With MACE-MPA-0 (machine-learned potential), we obtain for Ta₂IrCo₃Ni₂ [Cmmm] a modulus of rigidity (Hill average) of 134.7 GPa, a Hill-averaged Young's modulus of 345.7 GPa, a VRH Poisson's ratio of 0.283, a longitudinal acoustic velocity (polycrystalline average) of 5.697 km/s, an aggregate shear-wave velocity VS of 3.134 km/s and a Debye temperature from elastic constants of 444.1 K.